First-principles data

Sc3In2AlN6 (space group C2/m) by PBEsol (remark: doubtful) → harmonic mean of the directional hole effective masses 0.696 m_0
AlB$_{5}$N$_{3}$P$_{3}$ (space group Amm2) by r²SCAN+rVV10 → harmonic mean of the directional hole effective masses 0.247 m_0
HfZrGe$_{2}$S$_{8}$ (space group P2) by PBE → harmonic mean of the directional hole effective masses 1.858 m_0
21R-SiC (space group R3m) by GFN1-xTB (tight binding) → harmonic mean of the directional hole effective masses 0.922 m_0; vs experiment: SiC (4H, P63mc): hole mass 1 m_e (density-of-states)
GePS$_{3}$ (space group Pc), constrained to the SnPS$_{3}$ lattice by r²SCAN+rVV10 → harmonic mean of the directional hole effective masses 1.741 m_0
Sc2InAlN4 (space group Cmmm), -1% uniaxial strain along [100] by LAK → harmonic mean of the directional hole effective masses 0.381 m_0, elastic strain energy 1.456 meV per atom, uniaxial stress (tension positive) -4.088 GPa
MgCdSnGeO$_{6}$ (space group R3) by PBEsol → harmonic mean of the directional hole effective masses 1.946 m_0
SnC$_{2}$O$_{6}$ (space group C222) by RPBE → harmonic mean of the directional hole effective masses 2.614 m_0